## Sn2Ge2SeTe3 (Cm), -0.8% uniaxial strain along [001]
AM05 results
remark: doubtful
electron effective mass: 0.27 m₀

## C2SiTi (Cm)
PBEsol results
electron effective mass: 0.37 m₀

## Al2As4BIn (Pm), -1.6% uniaxial strain along [100]
LDA results
remark: doubtful
electron effective mass: 0.26 m₀

## Br3ISr2 (P-6m2)
GLLB-SC results
electron effective mass: 0.45 m₀

## AlCd2GaO8Sc2 (Pm), on the lattice of Mg2Sc2AlGaO8
PBE results
electron effective mass: 0.45 m₀

## burnt lime
LDA results
electron effective mass: 0.56 m₀
experimental value: CaO (phase not stated): electron mass = 0.5 m_e (700 K, Hall mobility)

## calcium carbodiimide (R-3m)
LDA results
electron effective mass: 0.58 m₀

## hafnium(IV) oxide (Pca21), at 7.5 GPa
PBEsol results
electron effective mass: 1.63 m₀

## zinc silicon nitride (P3m1)
PBEsol results
electron effective mass: 0.21 m₀

## GeO8SiZr2 (Cm)
GLLB-SC results
remark: doubtful
electron effective mass: 0.89 m₀

## ZrPtS2Se2, sheet
PBE results
electron effective mass: 0.42 m₀

## nitratine (nitrate of soda), at 8 GPa
PBEsol+D3(BJ) results
remark: doubtful
electron effective mass: 2.74 m₀

## HfZr2SnO8 (P-4m2)
PBE results
electron effective mass: 0.46 m₀

## disodium metasilicate (Cmc21)
revPBE results
electron effective mass: 0.48 m₀

## InN5Sc3Y (Cm), +2.4% uniaxial strain along [010]
PBE results
electron effective mass: 0.40 m₀

## rocksalt rubidium hydride (Fm-3m)
r2SCAN results
remark: doubtful: the differences between the cells may be largely numerical noise or rounding
electron effective mass: 0.48 m₀